rhombohedral Y3Pd2Al7 (R-3m) / r²SCAN / mean net atomic charge of Y from Bader analysis: 1.51 e / mean net atomic charge of Pd from Bader analysis: -2.46 e / mean net atomic charge of Al from Bader analysis: 0.05 e